nitrogen adatom on iridium (100) by transition-state theory on RPBE with r²SCAN+rVV10's prefactor (remark: the same calculation in r2SCAN+rVV10 missed its lab check on barriers) => rate per path of hopping in the easiest direction (25 °C) 2.8e+09 s⁻¹, rate per path of hopping in the easiest direction (100 °C) 1.2e+10 s⁻¹, rate per path of hopping in the easiest direction (250 °C) 5.8e+10 s⁻¹
initially clean Mo(110) with 21.5 H atoms added per nm², recoil ejection of H from the surface, PKA: outermost H with 2 H–Mo bonds to the surface, E_PKA = 2.728 eV, direction: outward normal, cell: 0.84 nm², temperature: 0 K, one trajectory by r²SCAN molecular dynamics => magnetic moment within the H's atomic spheres (at 2.45 fs) 0.00 μB, magnetic moment within the H's atomic spheres (at 5.54 fs) 0.00 μB, magnetic moment within the H's atomic spheres (at 10.3 fs) 0.31 μB, magnetic moment within the H's atomic spheres (at 17.54 fs) 0.36 μB, magnetic moment within the H's atomic spheres (at 25.28 fs) 0.38 μB
hydroxylated β-Ga2O3(010), with 5.8 terminal OH and 5.8 bridging OH per nm², reaction O-SnMe(NMe2)2* + H2O → O-SnMe(NMe2)(OH)* + HNMe2 (co-reactant's ligand exchange; following O-H* + SnMe(NMe2)3 → O-SnMe(NMe2)2* + HNMe2; the grafted Sn is bonded to one O and one OH of the surface), 1.37 nm² cell by r²SCAN+rVV10 (remark: this method missed its lab check on barriers; a higher saddle may lie on the way; the barrier may be largely the molecule's release from another site) => activation barrier (from the adsorbed state) 0.86 eV, transition-state energy (relative to the separated reactants) -0.02 eV, reverse barrier (from the adsorbed products) 0.69 eV
amorphous InGaZnO_x (In/Ga/Zn molar ratio 1/2/1), O atom (bonded to 1 In and 2 Ga; 3.30 Å from the defect) at an O vacancy holding one H (charge +1; as H on metal; the missing O was bonded to 1 In and 2 Ga; nearest metals Ga at 1.7 Å, In at 2.7 Å, Ga at 2.9 Å, Ga at 3.0 Å and Zn at 3.1 Å) by DFT (r2SCAN) (remark: not checked against measurements; a learned potential made the glass; without the cell's charged background, about 0.2 eV higher per unit of positive charge; with the core hole its sign may differ) => initial-state O 1s binding-energy shift (relative to its element's mean in the defect-free film) 0.10 eV, initial-state O 1s binding-energy shift (relative to the same atom without the defect) 0.19 eV
reactant complex of the gas-phase abstraction Hf(N(CH3)2)3Cp + H → Hf(CH3NCH2)(N(CH3)2)2Cp + H2, total electron spin 1/2 by PBE0-D3(BJ)//ωB97X-D3(BJ) (remark: not checked against measurements) => enthalpy at 298 K relative to the separated reactants -37.4 kJ/mol
interstitially incorporated V in amorphous Mo₂C, largest-void insertion with ionic relaxation, mean of the per-site values by RPBE on r²SCAN geometries (remark: not checked against measurements; a learned potential made the glass) => solution energy (against bulk V) 0.08 eV
dissociation step *CH₃CH₂CCHCCHCH → *CHCHCCHC + *C₂H₅ on the (110) facet of CoSi₂ terminated by both Co and Si by optB88-vdW//rev-vdW-DF2 (remark: not checked against measurements) => reaction energy (each species adsorbed separately) 0.59 eV
copper [Fm3̄m], ordered alloy with Li substituting for 1 of 16 Cu atoms, neutral Cu₁₅Li cell with Im-3m symmetry, [110] tension, lateral contraction and shears free to relax by DFT (PBEsol) => true tensile stress (at 10% tensile strain) 4.50 GPa